a free-standing (101) film of 5 cation layers cut from monoclinic (P21/c) ZrO2, bare | r2SCAN+rVV10 (remark: not checked against measurements; the k-mesh can miss a band edge) | ionisation energy (mean of both faces) 6.61 eV | electron affinity averaged over both surfaces 2.17 eV | calculated bandgap energy (counting any surface states) 4.4 eV
unsupported (001) nanosheet comprising 8 cationic layers of orthorhombic Pbcn-Hf₀.₅Zr₀.₅O₂, indexing cell: 5.0 × 5.7 × 5.2 Å, cation order: alternating Hf/Zr planes, adsorbates: none | HSE06 on r2SCAN+rVV10 geometries (remark: not checked against measurements; the k-mesh can miss a band edge) | ionisation energy (mean of both faces) 7.56 eV | electron affinity averaged over both surfaces 2.43 eV | calculated bandgap energy (counting any surface states) 5.1 eV
t-HfO₂ (101) slab in vacuum (P42/nmc, 4 cation layers), indexed with a = 3.6 Å, b = 3.6 Å, c = 5.2 Å, no adsorbates | HSE06 on r2SCAN+rVV10 geometries (remark: this method missed its lab check; the k-mesh can miss a band edge) | ionisation energy I from bulk Ev (mean of top and bottom faces) 8.36 eV
unsupported (101) slab of rutile TiO₂ (space group P42/mnm) containing 4 cation layers, nothing adsorbed on either face | r2SCAN+rVV10 (remark: not checked against measurements; the k-mesh can miss a band edge) | ionisation energy (mean of both faces) 7.03 eV | electron affinity averaged over both surfaces 4.51 eV | calculated bandgap energy (counting any surface states) 2.5 eV